{"formula": "orthorhombic RbNa2H3", "sg": "No. 71", "case": "neutral H self-interstitial, 30-atom cell", "xc": "DSH", "theoretical widest gap near the Fermi level [eV]": 2.845, "theoretical gap between filled and empty levels [eV]": 2.276, "net spin moment of the cell [μB]": 1, "largest spin moment on one atom [μB]": 0.048}
{"formula": "tetragonal ErNi2Ge2 (1 0 0)", "sg": "No. 139", "case": "4.0 Å film", "xc": "DFT (PBEsol)", "largest spin moment on one atom [μB]": 2.458}